Computed values

Calculations on H interstitial near the HfO2–Ge(001) interface (0.4 Å into the Ge from interface 2, the lower (001) face of Ge against HfO2, bonded to 1 O at charge +1, bonded to 1 O at charge -1) with HSE (remark: one site in one model; one charge is only metastable; includes a wider rearrangement of the stack; its rebonding leaves an atom further out short of a bond; the H stays a proton, with its electrons on the stack's own atoms; its depth differs with its charge; this method missed its lab check; includes rebonding) yield a vertical (Franck–Condon) transition level from charge state 0 to -1, above E_V of Ge of 0.54 eV, a reorganization energy in the final charge state, q = 0 → -1 of 1.35 eV and a ΔQ = (Σ m_i ΔR_i²)^½ between charge states 0 and -1 of 22.3 amu^½ Å.